First-principles data

Calculations on gold with WC (remark: doubtful) yield a density of states within about 0.4 eV of the Fermi energy of 0.351 states/eV per atom. With DFT (LDA), we obtain for neutral antisite Al on the Ga sublattice in Al2 Ga1 [C2/c] (supercell size: 36 atoms) a density of states within about 0.4 eV of the Fermi energy of 0.413 states/eV per atom. Calculations on Al4 Cu2 Pt1 Ru1 [Cmm2] with DFT (PBE) yield a density of states within about 0.4 eV of the Fermi energy of 0.097 states/eV per atom. Calculations on Cl substituting for Se (next to 3 Sc) in ScNbS2Se2 [P3m1] (12.5% Cl) with rev-vdW-DF2 yield a density of states within about 0.4 eV of the Fermi energy of 0.615 states/eV per atom. With rev-vdW-DF2, we obtain for a neutral Hf vacancy in HfZr2CN2 [P3m1] (24-atom cell) a density of states within about 0.4 eV of the Fermi energy of 0.186 states/eV per atom. Calculations on a Cl dopant on an O site (next to 3 Pt) in Ir1 O4 Pt1 [P-3m1] (25% Cl doping, -1.6% biaxial strain in the (0001) plane) with DFT (LDA) yield a density of states within about 0.4 eV of the Fermi energy of 0.806 states/eV per atom. With DFT (PBE), we obtain for a neutral vacancy on the Mo sublattice (site 2 of 2) in Mo1 N2 Nb1 [P3m1] (supercell size: 32 atoms) a density of states within about 0.4 eV of the Fermi energy of 0.356 states/eV per atom. Calculations on a Sn dopant on a Bi site in indium bismuthide [P4/nmm] (x_Sn = 25%) with DFT (PBEsol) yield a density of states within about 0.4 eV of the Fermi energy of 0.442 states/eV per atom.